Computed values

## Ba2Al2GeSi [Pmm2]
r²SCAN results
calculated E_gap: 0.00 eV